Q: What does EAM (force field) give for CoNiPd (Imm2, orthorhombic)?
A: The wavenumber of the lowest-lying optical phonon at the Brillouin zone centre (negative if imaginary) is 139.8 1/cm.